DFT results

Task: estimate the DFT (PBEsol) result for CoPtNi(110) surface [I4mm] (9.3 Å film).
Answer: workfunction 5.20 eV

Q: What does PW91 give for MoCo<sub>2</sub>B<sub>4</sub>(001) surface [Immm] (18.5 Å film)?
A: The workfunction is 4.80 eV.

Experimentally, FeB (Pnma) has a work function of 3.6 eV.
Task: estimate the DFT (PBEsol) result for FeB(110) surface [I4<sub>1</sub>/amd] (6.2 Å film).
Answer: workfunction 5.27 eV

Q: What does DFT (PBEsol) give for TaWMoP<sub>3</sub>(11-20) surface [P3m1] (4.8 Å film)?
A: The workfunction is 4.60 eV.

Q: What does DFT (r2SCAN) give for LaCo<sub>2</sub>B<sub>2</sub>(100) surface [I4/mmm] (7.1 Å film)?
A: The workfunction is 3.82 eV.

Q: What does DFT (r2SCAN) give for a (100) film of Al2Cu (about 9 Å thick, with Co for the outermost Al) (remark: doubtful)?
A: The workfunction is 4.50 eV.

Q: What does DFT (PBE) give for a thin (110)-oriented layer of NaBi (about 7 Å thick ({100} on the underlying cubic axes), with Pb for the outermost Na)?
A: The workfunction is 3.93 eV.

Q: What does DFT (PBE) give for Pd<sub>2</sub>AgSn<sub>2</sub>(11-20) surface [P3m1] (8.9 Å film)?
A: The workfunction is 4.51 eV.

Q: What does optB88-vdW give for fluorite-type TiH<sub>2</sub>(111) surface (10.2 Å film)?
A: The workfunction is 4.36 eV.

Task: estimate the r²SCAN+D3(BJ)-ATM result for LiGeSi(11-20) surface [R3m] (11.6 Å film).
Answer: workfunction 4.37 eV

Q: What does r²SCAN+D3(BJ) give for a free-standing 2D crystal of Cu<sub>2</sub>WP<sub>2</sub>Cl<sub>2</sub> [Fmm2] (2 layers) (remark: doubtful)?
A: The workfunction is 3.70 eV.

Task: estimate the DFT (PBEsol) result for the (001) surface of PaC2 [I4/mmm] (6.1 Å film).
Answer: workfunction 4.32 eV

Task: estimate the DFT (PBEsol) result for L12 AuCu<sub>3</sub>(111) surface (4.3 Å film).
Answer: workfunction 5.09 eV

Q: What does rVV10 give for a free-standing 2D crystal of TiSnSe<sub>4</sub> [P2/m] (1 layer)?
A: The workfunction is 5.73 eV.

Task: estimate the DFT (PBEsol) result for TaNb<sub>2</sub>N<sub>3</sub>(010) surface [Cm] (5.9 Å film).
Answer: workfunction 4.18 eV

Experiment gives NiSi (Pnma) a work function of 4.84 eV.
Task: estimate the DFT (PBEsol) result for orthorhombic NiSi(100) surface [Pnma] (5.1 Å film).
Answer: workfunction 4.77 eV